Crystal & Symmetry & Method & Remark & Result \\
\hline
Ni2RuPtAl4 & R-3m & r2SCAN & elastically unstable & 11 component of the elastic stiffness tensor in Voigt notation 301 GPa; 12 component of the elastic stiffness tensor in Voigt notation 163 GPa; 13 component of the elastic stiffness tensor in Voigt notation 118 GPa; 33 component of the elastic stiffness tensor in Voigt notation 317 GPa; 44 component of the elastic stiffness tensor in Voigt notation 11.8 GPa; 14 component of the elastic stiffness tensor in Voigt notation -70.4 GPa \\
P4O8 & C2/c & r2SCAN+SOC & - & spin-orbit-induced spin splitting in the valence band 0.00 meV; valence-band linear Rashba/Dresselhaus spin-splitting coefficient 0.00 eV Å; conduction band spin-splitting energy 0.00 meV; spin-splitting coefficient α for conduction electrons 0.00 eV Å \\